- AlBrCl2 adsorbed on Al/Sc-terminated Al3Sc(111): optB88-vdW//rev-vdW-DF2 (remark: the same calculation in rev-vdW-DF2 missed its lab check) adsorption energy (negative values indicate binding) -2.00 eV, energy of formation from Al(s), HBr(g), HCl(g) and H₂(g) -5.27 eV